DFT results

Formula & Symmetry & System & Method & Remark & Result \\
\hline
monoclinic HfO₂ & P2₁/c, no. 14 & Mg on the Hf site paired with S on the O site, in its lowest form at each charge & hybrid DFT (HSE06) & not checked against measurements & min eig(P_ij), elastic dipole tensor, q = +2, E_F − E_VBM = 0 (positive for expansion) 5.8 eV; P_2 (principal elastic dipole components ordered P_1 ≤ P_2 ≤ P_3, positive = expansive), q = +2, E_F = E_VBM 13.7 eV; largest elastic dipole eigenvalue at charge +2, Fermi energy at the valence-band maximum (positive if the lattice expands) 14.4 eV \\
α-Al2O3 & R-3c & interstitial Rh, in its lowest form at each charge & DFT (r2SCAN) & not checked against measurements & min eig(P_ij), elastic dipole tensor, q = +3, E_F − E_VBM = 0 (positive for expansion) 14.0 eV; P_2 (principal elastic dipole components ordered P_1 ≤ P_2 ≤ P_3, positive = expansive), q = +3, E_F = E_VBM 14.0 eV; largest elastic dipole eigenvalue at charge +3, Fermi energy at the valence-band maximum (positive if the lattice expands) 58.7 eV \\
4H-SiC & - & B on the C site paired with Cl on the C site, in its lowest form at each charge & hybrid DFT (HSE06) & not checked against measurements & min eig(P_ij), elastic dipole tensor, q = +1, E_F − E_VBM = 0 (positive for expansion) 20.2 eV; P_2 (principal elastic dipole components ordered P_1 ≤ P_2 ≤ P_3, positive = expansive), q = +1, E_F = E_VBM 24.0 eV; largest elastic dipole eigenvalue at charge +1, Fermi energy at the valence-band maximum (positive if the lattice expands) 24.7 eV \\